{"compound": "GaN", "system": "magnesium-for-gallium substitution complexed with a phosphorus-for-nitrogen substitution, charge 0, spin 1/2, about C3v symmetry, nucleus: Mg with 3 N at 1.99 Å and 1 P at 2.49 Å, part of the defect, 2.49 Å from the atom with the most spin", "method": "HSE06", "remark": "the isotropic part lacks core polarization", "²⁵Mg principal hyperfine coupling constant of smallest magnitude [MHz]": 3.03, "²⁵Mg HFC principal component A_ii (middle in magnitude) [MHz]": 8.29, "²⁵Mg principal hyperfine coupling constant of largest magnitude [MHz]": 8.29}
{"compound": "ordered Hf₀.₅Zr₀.₅O₂", "space_group": "Pc", "system": "magnesium-for-hafnium substitution complexed with a tantalum-for-hafnium substitution, polar orthorhombic phase, Hf and Zr in alternate (001) planes, charge -2, spin 1/2, about C1 symmetry, nucleus: Mg with 6 O at 2.07 to 2.30 Å, part of the defect, 3.59 Å from the atom with the most spin", "method": "HSE06", "remark": "the isotropic part lacks core polarization", "²⁵Mg principal hyperfine coupling constant of smallest magnitude [MHz]": 0.10, "²⁵Mg HFC principal component A_ii (middle in magnitude) [MHz]": 0.11, "²⁵Mg principal hyperfine coupling constant of largest magnitude [MHz]": -0.18}
{"compound": "4H-SiC", "space_group": "P6₃mc", "system": "magnesium-for-silicon substitution complexed with the fluorine interstitial, 4H polytype, charge 0, spin 1/2, on the quasi-cubic site of Si, about Cs symmetry, nucleus: Mg with 1 F at 1.79 Å, 4 C at 2.02 to 2.29 Å and 3 Si at 2.56 to 2.64 Å, part of the defect, 2.19 Å from the atom with the most spin", "method": "HSE06", "remark": "the isotropic part lacks core polarization", "²⁵Mg principal hyperfine coupling constant of smallest magnitude [MHz]": -4.11, "²⁵Mg HFC principal component A_ii (middle in magnitude) [MHz]": 4.54, "²⁵Mg principal hyperfine coupling constant of largest magnitude [MHz]": 4.64}